Calculated properties

Task: estimate the r2SCAN meta-GGA result for SiO2 (silica) (space group #5).
Answer: E_f -2.99 eV atom⁻¹
Experimentally, SiO2 (alpha, P3121) has a formation enthalpy of -910.94 kJ/mol (298 K).

Q: What does r2SCAN meta-GGA give for Zr3Si3N8 (space group #159)?
A: The CBM effective mass is 1.67 m_0.

Task: estimate the GGA-PBEsol result for rhombohedral rubidium germanium iodide (+3% biaxial strain in the (10-10) plane) (remark: doubtful: the k-mesh, or the interpolation on it, may be too coarse).
Answer: calculated electronic band gap 0.51 eV

Task: estimate the DFT-LDA result for GeSn2C3 (space group P3m1).
Answer: density of states within about 0.2 eV of the Fermi energy 0.254 states/eV per atom